We ran PBE on GeNa4OS5Si (Cm) and found that its avg. NN distance (O) is 1.697 Å and its avg. NN distance (S) is 2.152 Å.